Simulation summary

Q: What does hybrid DFT (HSE06) give for a Sb atom occupying a Se lattice site (SbSe) (site 2 of 2) in a sheet of Mo2SSe2Te (sublattice concentration 1/12) (remark: doubtful: it includes the strain energy of another functional's geometry)?
A: The ΔE_sub is 2.12 eV.

Task: estimate the DFT-PBEsol result for Ba2IrO4 in #139.
Answer: mean density of states in a window of roughly ±0.4 eV centred on EF 0.463 states/eV per atom

Task: estimate the SG4 result for the neutral Pb vacancy (VPb) (next to 3 S and 3 Te) in Pb8S3SeTe4 in #166 (relative to the pure elements, supercell of 32 atoms) (remark: doubtful: it includes the strain energy of another functional's geometry).
Answer: ΔEf 2.30 eV

Task: estimate the hybrid DFT (HSE06) result for Ti4P3 in #220.
Answer: mean density of states in a window of roughly ±0.4 eV centred on EF 0.525 states/eV per atom